Compound, Symmetry, Functional, Result, measured
orthorhombic In1 Sb1 Se3, Fdd2, r²SCAN+rVV10, crystal density 5.62 g/cc; energy of cohesion 3.19 eV/atom, "In1 Sb1 Se3 (α, orthorhombic): density = 6.16 g/cm³"
tetragonal Cr1 O5 P1, P4/n, r²SCAN+U, crystal density 3.35 g/cc; decomposition energy (negative if stable) 27 meV atom⁻¹, -
InAlNbSe5, P1, r²SCAN+rVV10, crystal density 5.25 g/cc; decomposition energy (negative if stable) 75 meV atom⁻¹; energy of cohesion 4.17 eV/atom, -
tetragonal Cd1 K4 P2 Rb2 Te1, P4/mmm, r²SCAN, crystal density 2.75 g/cc; decomposition energy (negative if stable) 80 meV atom⁻¹; energy of cohesion 2.12 eV/atom, -
orthorhombic Be1 Mg1 O2, Pca2₁, r²SCAN, crystal density 3.28 g/cc; decomposition energy (negative if stable) 47 meV atom⁻¹; energy of cohesion 5.73 eV/atom, -
tetragonal N4 Ti2 Zn3, I4/mmm, r²SCAN, crystal density 6.16 g/cc; decomposition energy (negative if stable) 239 meV atom⁻¹; energy of cohesion 4.37 eV/atom; density of states at the Fermi level 0.45 per eV per atom, -
orthorhombic Ba1 In2 Pt5, Amm2, r²SCAN, crystal density 13.71 g/cc; decomposition energy (negative if stable) 53 meV atom⁻¹; energy of cohesion 5.04 eV/atom; density of states at the Fermi level 0.39 per eV per atom, -
monoclinic In1 Mo1 N2, C2/m, r²SCAN+rVV10, crystal density 7.96 g/cc; decomposition energy (negative if stable) 49 meV atom⁻¹; energy of cohesion 4.94 eV/atom; density of states at the Fermi level 0.09 per eV per atom, -